{"compound": "iron(III) tantalate", "space_group": "P2_1/c, No. 14", "method": "r2SCAN+U, with HSE06's ε∞", "static dielectric constant κ": 65.6}
{"compound": "chalcopyrite BeSiAs2", "space_group": "I-42d", "method": "an optimally tuned hybrid (PBE-based)", "tuned short-range Hartree–Fock exchange fraction [%]": 27.2, "⟨r²⟩ − ⟨r⟩² of the Wannier function used for tuning [Å²]": 2.97}
{"compound": "InNaSeS", "space_group": "R3m, No. 160", "method": "DFT-r2SCAN", "electronic dielectric permittivity εel (r2SCAN meta-GGA)": 5.93}
{"compound": "VCs3Te3S", "space_group": "Pnma, No. 62", "method": "DFT-HSE06", "computed energy gap [eV]": 1.75}
{"compound": "Be2Ir2Ba", "space_group": "Fddd, No. 70", "method": "DFT-r2SCAN", "B0 [GPa]": 106}
{"compound": "Be3MgTe4", "space_group": "Pmn2_1, No. 31", "method": "DFT-r2SCAN", "electronic dielectric permittivity εel (r2SCAN meta-GGA)": 6.38}
{"compound": "CdBi2O", "space_group": "Pmna", "system": "wavelength: 1550, thickness: 10", "method": "r2SCAN, from the optical spectrum", "free-carrier plasma energy [eV]": 1.17}
{"compound": "TaCuO3(010)", "space_group": "C2/m, No. 12", "method": "r2SCAN+U", "E_surf [J m⁻²]": 0.96}
{"compound": "2H-LiNbS2", "space_group": "P63/mmc", "method": "DFT-HSE06", "computed energy gap [eV]": 1.25}
{"compound": "ZrScLi2Sb8O15N", "space_group": "C2, No. 5", "method": "r2SCAN+rVV10", "net magnetization [μ_B/atom]": 0.00}
{"compound": "NaCl-type barium telluride", "method": "TASK", "computed energy gap [eV]": 3.07}
{"compound": "calcium peroxide", "space_group": "I4/mmm, No. 139", "method": "DFT-r2SCAN", "volume [Å³/atom]": 12.0}
{"compound": "WTe3O9", "space_group": "P1, No. 1", "method": "r2SCAN+rVV10", "theoretical density [g cm⁻³]": 6.48, "atomization energy per atom [eV per atom]": 4.62}
{"compound": "Ni4ZnO8", "space_group": "P6_3mc, No. 186", "method": "r2SCAN+U", "volume [Å³/atom]": 9.5}
{"compound": "alpha-PbO2-type magnesium hydride", "method": "DFT-r2SCAN", "r2SCAN phonon thermal conductivity in the a direction at 300 K from Boltzmann transport theory [W/(m·K)]": 20.14, "b-axis κl at T = 300 K obtained by solving the BTE with the r²SCAN functional [W/(m·K)]": 17.85, "lattice thermal conductivity along [001] at 300 K obtained by solving the BTE with r2SCAN force constants [W/(m·K)]": 23.32, "Λ at κ_cum/κL = 0.5 (r2SCAN phonon BTE, 300 K) [nm]": 38.3, "κL (avg., isotopically pure, 300 K, r2SCAN-BTE) [W/(m·K)]": 22.84, "four-phonon scattering fraction for heat-carrying modes at 300 K from the Boltzmann transport equation with r2SCAN [%]": 4.2}
{"compound": "zinc-blende ZnS", "space_group": "F-43m", "method": "GW (G0W0 from r2SCAN)", "computed energy gap [eV]": 3.73, "measured": "band gap = 3.68 eV (cubic, 298 K)"}